First-principles data

HSE06@PBE gives beta-Si₃N₄ ((101̄0) biaxial strain, ε = -1.6%) a calculated electronic band gap of 5.99 eV. As measured, unstrained Si3N4 (amorphous) has a band gap of 5.0 eV (approximate value).

PW91 predicts that B1 ScN (strained +3.38% in shear between [110] and [001]) has a density of states N(E) averaged over approximately EF ± 0.2 eV of 0.023 states/eV per atom, an E_strain of 6.908 meV per atom and a shearing stress of 5.660 GPa.

HSE06 hybrid DFT predicts that CdPbSSe (P3m1) (same cell size and shape as CdHgSSe) has a calculated electronic band gap of 1.07 eV.

DFT (PBE) predicts that CaCl2-type CaBr₂ has a calculated smallest direct gap of 4.599 eV.

DFT (PBEsol) predicts that ZrSn2N4 (P21/m) (at 5 GPa) has a density of 5.984 g/cm3, a ⟨dNN⟩ of 2.035 Å and an average Zr-site bond length (4 nearest neighbors) of 2.071 Å.

PBE+U predicts that Cu₄FeAs₂O₁₀ (P1̄) has a formation energy from the elements of -1.28 eV atom⁻¹.

rev-vdW-DF2 predicts that VSn₂S₅Se (P3m1) (uniaxial strain ∥ [11̄00]: -1.6%) has a cell volume per atom of 21.5 Å³ per atom.

PBE0@PBE gives ordered Sn₀.₅Si₀.₅O₂ (P2₁) a calculated electronic band gap of 5.54 eV.

DFT (PBE) predicts that RuO2 (P42/mnm) (+2% biaxial strain in the (001) plane, other dimensions held) has a density of states N(E) averaged over approximately EF ± 0.2 eV of 0.628 states/eV per atom.

DFT (PBE) predicts that NbMo3N4 (P-3m1) has a cell volume per atom of 10.3 Å³ per atom.

DFT (PBEsol) predicts that a 2D form of ordered Hf₀.₂₅Zr₀.₇₅Se₁.₅S₀.₅ has an ionization potential of 5.64 eV.

PBE0 gives MnZnSe₂ (P3m1) ((112̄0) biaxial strain, ε = -2.4%) a calculated electronic band gap of 2.31 eV.